Relaxed structures from a DFT study of B on C's site next to Ge on Si's site in SiC (P63mc); 4H polytype, on the hexagonal site of Si and the quasi-cubic site of C

They can include metastable forms, forms that only their symmetry keeps from distorting, and reference structures, such as a clean host or a free molecule. Many lattices were held, and may come from another functional. Learned potentials proposed many of the starting structures, and made any amorphous part.

A supercell with the defect (1 B, 79 C, 1 Ge and 79 Si atoms, charge +1, net moment 2 μB), relaxed in HSE06:
160
Lattice="-6.1558 10.6622 0 7.6948 -2.6655 -10.0772 -12.3116 -5.3311 0" pbc="T T T"
B -10.773 2.608 -8.265
C -6.218 -5.302 -8.219
C -3.01 -5.296 -8.214
C -7.705 -2.663 -8.194
C -4.615 -2.667 -8.188
C -1.528 -2.657 -8.19
C 1.539 -2.662 -8.191
C 4.607 -2.659 -8.194
C -9.237 -0.012 -8.194
C -6.156 0.002 -8.187
C -3.078 0 -8.187
C -0.001 0.002 -8.19
C 3.067 0.002 -8.191
C -7.68 2.674 -8.186
C -4.612 2.669 -8.188
C -1.539 2.663 -8.19
C 1.538 2.666 -8.188
C -6.141 5.335 -8.188
C -3.073 5.333 -8.19
C -0.001 5.317 -8.195
Si 0.002 -3.553 -7.556
Si -3.066 -3.533 -7.553
Si -4.615 -0.888 -7.556
Si -1.538 -0.883 -7.559
Si 1.532 -0.887 -7.56
Si 4.593 -0.885 -7.552
Si -3.079 1.774 -7.556
Si -0.001 1.775 -7.559
Si 3.071 1.775 -7.556
Si -4.613 4.442 -7.555
Si -1.552 4.43 -7.554
Si -3.093 7.102 -7.555
Ge -4.609 -6.162 -7.502
Si -6.159 -3.533 -7.549
Si -7.681 -0.892 -7.547
Si -9.155 1.737 -7.492
Si -6.14 1.774 -7.55
Si -7.671 4.449 -7.548
Si 1.535 4.434 -7.549
Si -0.083 7.058 -7.504
C -7.694 -6.22 -5.66
C -9.235 -3.555 -5.664
C -6.158 -3.556 -5.66
C -3.08 -3.556 -5.664
C -10.773 -0.887 -5.659
C -7.695 -0.89 -5.659
C -4.622 -0.891 -5.665
C -1.542 -0.889 -5.668
C 1.538 -0.889 -5.668
C -6.154 1.777 -5.659
C -3.08 1.776 -5.665
C -0.001 1.778 -5.667
C -7.695 4.443 -5.655
C -4.616 4.443 -5.662
C -1.541 4.442 -5.665
C -6.156 7.108 -5.665
C -3.078 7.108 -5.666
C -12.327 1.768 -5.635
C -9.217 1.768 -5.627
C -10.772 4.456 -5.567
Si -6.17 -5.323 -5.007
Si -7.699 -2.668 -5.035
Si -4.617 -2.666 -5.036
Si -1.539 -2.665 -5.045
Si -12.313 -0.012 -5.022
Si -9.233 -0.011 -5.019
Si -6.154 0 -5.034
Si -3.081 -0.002 -5.046
Si -0.001 0 -5.048
Si 3.075 0 -5.042
Si -13.861 2.671 -5.023
Si -10.772 2.658 -5.012
Si -7.681 2.672 -5.018
Si -4.613 2.667 -5.037
Si -1.539 2.665 -5.045
Si 1.537 2.665 -5.042
Si -9.218 5.341 -5.006
Si -6.151 5.335 -5.035
Si -3.077 5.333 -5.038
Si -4.616 7.998 -5.046
C -9.23 -5.333 -3.157
C -10.772 -2.661 -3.158
C -3.085 -0.004 -3.162
C -0.001 -0.001 -3.162
C -4.618 2.665 -3.151
C -1.54 2.67 -3.161
C -3.076 5.333 -3.151
C -7.7 7.992 -3.162
C -4.611 7.993 -3.163
C -7.694 -2.667 -3.149
C -4.618 -2.667 -3.149
C -12.312 -0.003 -3.14
C -9.233 -0.003 -3.139
C -6.157 -0.001 -3.148
C -13.852 2.667 -3.14
C -10.773 2.66 -3.134
C -7.691 2.668 -3.137
C -12.318 5.334 -3.129
C -9.227 5.334 -3.129
C -6.154 5.332 -3.148
Si -1.549 0.892 -2.55
Si -6.156 8.873 -2.553
Si -10.766 -4.439 -2.545
Si -7.699 -4.441 -2.511
Si -12.311 -1.781 -2.522
Si -9.23 -1.779 -2.52
Si -6.155 -1.777 -2.519
Si -3.077 -1.777 -2.527
Si -13.85 0.888 -2.517
Si -10.771 0.884 -2.508
Si -7.692 0.889 -2.515
Si -4.616 0.889 -2.523
Si -15.392 3.556 -2.521
Si -12.313 3.554 -2.509
Si -9.23 3.554 -2.509
Si -6.151 3.557 -2.515
Si -3.079 3.556 -2.528
Si -10.772 6.222 -2.512
Si -7.689 6.222 -2.514
Si -4.614 6.221 -2.524
C -10.757 -4.434 -0.661
C -1.558 0.898 -0.669
C -6.156 8.858 -0.674
C -12.31 -1.78 -0.624
C -9.226 -1.775 -0.628
C -6.153 -1.778 -0.624
C -13.849 0.888 -0.621
C -10.771 0.886 -0.616
C -7.692 0.89 -0.622
C -4.617 0.888 -0.625
C -15.39 3.555 -0.623
C -12.311 3.553 -0.616
C -9.233 3.553 -0.618
C -6.154 3.557 -0.621
C -3.083 3.558 -0.634
C -13.852 6.22 -0.617
C -10.772 6.22 -0.619
C -7.693 6.219 -0.62
C -4.614 6.221 -0.626
C -9.232 8.885 -0.629
Si -0.008 -0.011 -0.112
Si -10.766 -2.666 -0.022
Si -7.692 -2.666 -0.002
Si -12.312 -0.003 -0.003
Si -9.231 0 -0.003
Si -6.156 -0.001 -0.005
Si -3.076 -0.001 -0.016
Si -13.852 2.665 -0.003
Si -10.773 2.664 0.001
Si -7.694 2.666 -0.001
Si -4.618 2.665 -0.005
Si -1.547 2.665 -0.029
Si -15.396 5.33 -0.008
Si -12.313 5.331 -0.001
Si -9.234 5.33 -0.003
Si -6.154 5.332 -0.002
Si -3.078 5.332 -0.01
Si -10.772 7.996 -0.005
Si -7.694 7.997 -0.016
Si -4.62 7.999 -0.018

A supercell with the defect (1 B, 79 C, 1 Ge and 79 Si atoms, charge +1), relaxed in HSE06:
160
Lattice="-6.1558 10.6622 0 7.6948 -2.6655 -10.0772 -12.3116 -5.3311 0" pbc="T T T"
B -10.79 2.479 -8.269
C -6.214 -5.343 -8.228
C -3.008 -5.32 -8.22
C -7.706 -2.668 -8.196
C -4.614 -2.678 -8.19
C -1.535 -2.664 -8.191
C 1.523 -2.661 -8.19
C 4.564 -2.665 -8.19
C -9.247 0.003 -8.196
C -6.149 0 -8.186
C -3.077 -0.005 -8.188
C -0.004 0.004 -8.189
C 3.062 0.007 -8.19
C -7.64 2.672 -8.183
C -4.597 2.666 -8.187
C -1.538 2.66 -8.19
C 1.537 2.676 -8.185
C -6.136 5.336 -8.189
C -3.079 5.332 -8.189
C -0.018 5.308 -8.193
Si 0 -3.552 -7.558
Si -3.063 -3.535 -7.554
Si -4.611 -0.891 -7.556
Si -1.539 -0.884 -7.559
Si 1.527 -0.887 -7.56
Si 4.576 -0.898 -7.552
Si -6.118 1.778 -7.551
Si -3.071 1.773 -7.558
Si -0.002 1.781 -7.559
Si 3.064 1.779 -7.554
Si -4.607 4.441 -7.556
Si -1.555 4.433 -7.556
Si -3.109 7.107 -7.558
Ge -4.591 -6.136 -7.503
Si -6.152 -3.534 -7.545
Si -7.675 -0.879 -7.542
Si -9.126 1.8 -7.488
Si -7.649 4.446 -7.548
Si 1.525 4.454 -7.547
Si -0.096 7.089 -7.515
C -7.701 -6.225 -5.661
C -9.238 -3.553 -5.663
C -6.157 -3.564 -5.662
C -3.08 -3.564 -5.665
C -10.776 -0.879 -5.658
C -7.693 -0.891 -5.659
C -4.62 -0.898 -5.666
C -1.542 -0.892 -5.667
C 1.534 -0.889 -5.667
C -6.148 1.773 -5.658
C -3.078 1.772 -5.665
C -0.002 1.78 -5.667
C -7.688 4.438 -5.656
C -4.617 4.44 -5.661
C -1.545 4.441 -5.664
C -6.159 7.106 -5.664
C -3.087 7.106 -5.663
C -12.339 1.77 -5.627
C -9.206 1.774 -5.622
C -10.768 4.441 -5.586
Si -6.179 -5.335 -5.013
Si -7.701 -2.67 -5.036
Si -4.616 -2.671 -5.034
Si -1.538 -2.666 -5.044
Si -9.232 -0.008 -5.022
Si -6.151 -0.002 -5.033
Si -3.081 -0.004 -5.046
Si -0.003 0.002 -5.048
Si 3.071 0 -5.042
Si -10.778 2.637 -5.016
Si -7.674 2.667 -5.012
Si -4.611 2.665 -5.037
Si -1.541 2.666 -5.045
Si 1.535 2.671 -5.044
Si -9.208 5.332 -5.009
Si -6.148 5.334 -5.034
Si -3.081 5.332 -5.038
Si -0.011 5.325 -5.025
Si -4.62 7.998 -5.044
Si -1.557 7.993 -5.02
C -9.23 -5.331 -3.158
C -10.771 -2.659 -3.159
C -7.692 -2.667 -3.151
C -3.086 -0.003 -3.162
C -0.002 0.003 -3.16
C -1.541 2.671 -3.16
C -7.702 7.994 -3.16
C -4.614 7.998 -3.157
C -4.618 -2.669 -3.15
C -12.314 -0.003 -3.14
C -9.232 -0.001 -3.142
C -6.156 -0.001 -3.148
C -13.857 2.668 -3.136
C -10.772 2.659 -3.137
C -7.687 2.669 -3.133
C -4.617 2.667 -3.149
C -12.314 5.329 -3.137
C -9.228 5.33 -3.134
C -6.153 5.334 -3.146
C -3.078 5.335 -3.149
Si -10.763 -4.436 -2.545
Si -7.697 -4.441 -2.514
Si -12.312 -1.78 -2.525
Si -9.229 -1.777 -2.523
Si -6.154 -1.777 -2.519
Si -3.079 -1.775 -2.525
Si -13.852 0.889 -2.516
Si -10.773 0.882 -2.511
Si -7.691 0.889 -2.514
Si -4.617 0.891 -2.522
Si -1.551 0.893 -2.55
Si -15.393 3.559 -2.518
Si -12.314 3.551 -2.51
Si -9.23 3.551 -2.51
Si -6.15 3.56 -2.512
Si -3.08 3.558 -2.529
Si -10.771 6.221 -2.514
Si -7.689 6.224 -2.514
Si -4.615 6.225 -2.522
Si -6.158 8.88 -2.55
C -10.754 -4.434 -0.662
C -1.561 0.898 -0.668
C -6.159 8.862 -0.663
C -12.309 -1.782 -0.625
C -9.223 -1.773 -0.631
C -6.152 -1.775 -0.625
C -13.848 0.889 -0.62
C -10.772 0.885 -0.618
C -7.694 0.892 -0.622
C -4.62 0.892 -0.626
C -15.388 3.559 -0.62
C -12.31 3.554 -0.618
C -9.234 3.554 -0.619
C -6.155 3.562 -0.618
C -3.084 3.561 -0.633
C -13.846 6.221 -0.621
C -10.77 6.221 -0.622
C -7.694 6.223 -0.621
C -4.615 6.227 -0.623
C -9.234 8.888 -0.627
Si -0.004 0.012 -0.108
Si -10.76 -2.666 -0.034
Si -7.688 -2.665 -0.004
Si -12.311 -0.004 -0.007
Si -9.231 0 -0.005
Si -6.159 0.001 -0.003
Si -3.084 0.001 -0.007
Si -13.849 2.666 -0.002
Si -10.772 2.663 0
Si -7.695 2.668 -0.001
Si -4.621 2.668 -0.005
Si -1.548 2.664 -0.041
Si -15.386 5.334 -0.005
Si -12.307 5.331 0
Si -9.234 5.331 -0.001
Si -6.156 5.338 0.001
Si -3.078 5.334 -0.014
Si -10.773 7.998 -0.002
Si -7.7 8.002 -0.006
Si -4.619 8.008 -0.016
